- Ba₂MgAu₆Al(11-20) surface (space group R-3m), t_film = 10.3 Å: PET-OMat-S (machine-learned potential) γ_surf 0.57 J/m^2